First-principles data

Q: What does harmonic transition-state theory on RPBE//rev-vdW-DF2 give for the reaction HI* → H* + I* on Ru(0001) precovered with 1.3 hfac per nm² (1.59 nm² cell, hfac: hexafluoroacetylacetonate) (remark: any barrier to entering the layer is left out; the saddle is mainly another motion than the bond's breaking)?
A: The log10 of the reaction probability per collision from the gas (300 °C, if the layer doesn't block it) is -1.2.

Q: What does harmonic transition-state theory on optB88-vdW//rev-vdW-DF2 give for the dissociation of adsorbed O2 into 2 O adatoms on Rh(211) with CH2CHCH2 preadsorbed at 2.8 nm⁻² (1.07 nm² cell) (remark: the same calculation in rev-vdW-DF2 missed its lab check on clean surfaces' barriers; any barrier to entering the layer is left out)?
A: The log10 of the reaction probability per collision from the gas (300 °C, if the layer doesn't block it) is 0.0.